ωB97M-V/SMD//B3LYP-D4 predicts that the second transition state in the aqueous cleavage of the Al-Sb bond of AlCl2(H2O)-SbH2 (a cluster model of AlSb) by OH⁻ (3 further explicit waters, etchant at 1 mol/L, hydrolysis; at this point: H transfer) has a partial charge on the central Al from IAO population analysis of 1.24 e and a partial charge on the leaving antimony from intrinsic atomic orbital analysis of -0.23 e.